Crystal, System, Method, Remark, "Et − Ev (0/-1), Ge [eV]"
germanium dangling bond backed by three germanium atoms near the interface between nitrided GeO2 and (001) germanium, distance from interface 1 into the Ge: 0.9 Å, TASK, one site in one model; one charge is only metastable; the same calculation in HSE06 failed its lab check on Si and SiC, -0.08